When Zr2Ni2In [Cmmm] is calculated with r²SCAN+rVV10, the formation energy per atom is -0.52 eV per atom.

When Ga2Te2S3 [C2/m] is calculated with LDA, the formation energy per atom is -0.38 eV per atom.

We ran vdW-DF3-opt1 on Ti4TaRu [C2/m] (remark: doubtful: it includes the strain energy of another functional's geometry) and found that its formation energy per atom is -0.25 eV per atom.

When Ba2GeO2Te2 [P21/m] is calculated with r²SCAN (remark: doubtful: it includes the strain energy of another functional's geometry), the formation energy per atom is -1.91 eV per atom.

We ran r²SCAN on AuCu2In4 [C2/m] and found that its formation energy per atom is -0.12 eV per atom.

When Mg4TeSeS10 [P-1] is calculated with r²SCAN, the formation energy per atom is -0.62 eV per atom.

When Pd5Sn [Cmmm] is calculated with SevenNet-0 (machine-learned potential), the formation energy per atom is -0.33 eV per atom.

When ordered V3Te0.5Se0.5 [Pm-3] is calculated with RPA@r²SCAN, the formation energy per atom is -0.22 eV per atom.

When ZrNi6Si4 [P-6m2] is calculated with LDA (remark: doubtful: it includes the strain energy of another functional's geometry), the formation energy per atom is -0.75 eV per atom.

When Ta4V5WC5 [P3m1] is calculated with LDA, the formation energy per atom is -0.49 eV per atom.

We ran r²SCAN+SOC on ScAuAgGa [F-43m] (remark: doubtful: it includes the strain energy of another functional's geometry) and found that its formation energy per atom is -0.51 eV per atom.

We ran HSE06 on CoAu5 [P4/mmm] (remark: doubtful: it includes the strain energy of another functional's geometry) and found that its formation energy per atom is -0.02 eV per atom.